Calculated properties

Crystal; Space group; Theory; Result
C13H18N2O; P21; r2SCAN+SOC; "valence-band spin splitting 0.00 meV; conduction-band spin splitting Δc 0.00 meV"
CuAl(SO4)2; C2/m; r2SCAN+SOC; "valence-band spin splitting 0.00 meV; valence-band spin-splitting constant 0.00 eV Å; conduction-band spin splitting Δc 0.00 meV; coefficient α of the linear-in-k spin splitting in the conduction band 0.00 eV Å"
C28H34N8O8S2; P-1; r2SCAN+SOC; "valence-band spin splitting 0.00 meV; valence-band spin-splitting constant 0.00 eV Å; conduction-band spin splitting Δc 0.00 meV; coefficient α of the linear-in-k spin splitting in the conduction band 0.00 eV Å"
Ba4SiAs4; P42/nmc; r2SCAN+SOC; "valence-band spin splitting 0.00 meV; valence-band spin-splitting constant 0.00 eV Å; conduction-band spin splitting Δc 0.00 meV; coefficient α of the linear-in-k spin splitting in the conduction band 0.00 eV Å"
TlYSiS4; P21/m; r2SCAN+SOC; "valence-band spin splitting 0.00 meV; valence-band spin-splitting constant 0.00 eV Å; conduction-band spin splitting Δc 0.00 meV; coefficient α of the linear-in-k spin splitting in the conduction band 0.00 eV Å"
NbOBr3; P-421m; r2SCAN+SOC; "valence-band spin splitting 4 meV; conduction-band spin splitting Δc 8 meV; coefficient α of the linear-in-k spin splitting in the conduction band 0.10 eV Å"
KAtO3; R3m; r2SCAN+SOC; "valence-band spin splitting 820 meV; valence-band spin-splitting constant 2.2 eV Å; conduction-band spin splitting Δc 2300 meV; coefficient α of the linear-in-k spin splitting in the conduction band 4.4 eV Å"
wurtzite GaN; P63mc; r2SCAN+SOC; "valence-band spin splitting 0.00 meV; conduction-band spin splitting Δc 0.00 meV"
KYC8O8; P4/mcc; r2SCAN+SOC; "valence-band spin splitting 0.00 meV; valence-band spin-splitting constant 0.00 eV Å; conduction-band spin splitting Δc 0.00 meV; coefficient α of the linear-in-k spin splitting in the conduction band 0.00 eV Å"
francium palladium hydride (Fr2PdH6); Fm-3m; r2SCAN+SOC; "valence-band spin splitting 0.00 meV; valence-band spin-splitting constant 0.00 eV Å; conduction-band spin splitting Δc 0.00 meV; coefficient α of the linear-in-k spin splitting in the conduction band 0.00 eV Å"
potassium thallium iodide (KTlI2); R-3m; r2SCAN+SOC; "valence-band spin splitting 0.00 meV; valence-band spin-splitting constant 0.00 eV Å; conduction-band spin splitting Δc 0.00 meV; coefficient α of the linear-in-k spin splitting in the conduction band 0.00 eV Å"
TlSr2SbO6; P21/c; r2SCAN+SOC; "valence-band spin splitting 0.00 meV; valence-band spin-splitting constant 0.00 eV Å; conduction-band spin splitting Δc 0.00 meV; coefficient α of the linear-in-k spin splitting in the conduction band 0.00 eV Å"
SnGeO4; Cmmm; r2SCAN+SOC; "valence-band spin splitting 0.00 meV; valence-band spin-splitting constant 0.00 eV Å; conduction-band spin splitting Δc 0.00 meV; coefficient α of the linear-in-k spin splitting in the conduction band 0.00 eV Å"
copper titanium selenide (Cu2TiSe3); P21/m; r2SCAN+SOC; "valence-band spin splitting 0.00 meV; valence-band spin-splitting constant 0.00 eV Å; conduction-band spin splitting Δc 0.00 meV; coefficient α of the linear-in-k spin splitting in the conduction band 0.00 eV Å"
Sr6Sb2AsP; P21/c; r2SCAN+SOC; "valence-band spin splitting 0.00 meV; valence-band spin-splitting constant 0.00 eV Å; conduction-band spin splitting Δc 0.00 meV; coefficient α of the linear-in-k spin splitting in the conduction band 0.00 eV Å"
jeppeite (K2Ti6O13); C2/m; r2SCAN+SOC; "valence-band spin splitting 0.00 meV; valence-band spin-splitting constant 0.00 eV Å; conduction-band spin splitting Δc 0.00 meV; coefficient α of the linear-in-k spin splitting in the conduction band 0.00 eV Å"